Computed values

| compound | space group | system | method | nearest-neighbor distance averaged over all atoms [angstrom] | extent of the slab's atomic coordinates along the surface normal [angstrom] | shortest interatomic contact [angstrom] |
|---|---|---|---|---|---|---|
| Pd₂GeSi | Pmma | (100) face, 7.3 Å film | DFT-PBE | 2.505 | 5.203 | 2.463 |